Computed values

* V<sub>5</sub>Mo<sub>4</sub> (No. 139): DFT-r2SCAN plasma frequency 6.50 eV, rms Fermi velocity 5.14 ×10⁵ m/s, resistivity times mean free path 6.48 ×10⁻¹⁶ Ω m², lowest plasma frequency 6.19 eV, highest plasma frequency 7.09 eV, resistivity times mean free path along best axis 5.52 ×10⁻¹⁶ Ω m²
* AgCoF4 (C2/m): r2SCAN+U shifted to the HSE06 gap refractive index at long wavelengths 1.83, electronic permittivity 3.33, refractive index at 589 nm 2.22, birefringence at long wavelengths 0.179, birefringence at 589 nm 0.593, onset of direct absorption at 1 per μm 2.20 eV
* CoPt (No. 8): DFT-r2SCAN sizes of spin moments (with spin-orbit coupling, Co) 2.17 μB, sizes of spin moments (with spin-orbit coupling, Pt) 0.39 μB, net spin moment (with spin-orbit coupling) 2.41 μB per formula unit
* LaTiNbIr2 (I-4m2): DFT-r2SCAN permittivity at 633 nm (ε1) 1.9, permittivity at 633 nm (ε2) 25